Calculated properties

- HfIrCu (space group Imma), (010) surface plane: r²SCAN surface energy 2.16 J/m²
- BaLa2ZnO5 (space group I4/mcm), (112) surface plane: r2SCAN+rVV10 surface energy 1.19 J/m²
- Hf2ZnAl3 (space group R-3m), (10-14) surface plane: r²SCAN surface energy 2.00 J/m²
- ordered Cd0.2Zn0.8Te (space group P3m1), (10-10) surface plane: r2SCAN+rVV10 surface energy 0.36 J/m²
- TiReB (space group P-62m), (11-20) surface: r²SCAN surface energy 2.90 J/m²
- HfTa11Si24 (space group C2), (21-1) surface plane: r²SCAN surface energy 2.09 J/m²
- ordered CuIn0.5Ga0.5TeSe (space group C2), (110) surface plane: r2SCAN+rVV10 surface energy 0.53 J/m²
- AuSb (space group Fm-3m), (311) surface plane: r2SCAN+rVV10 surface energy 0.83 J/m²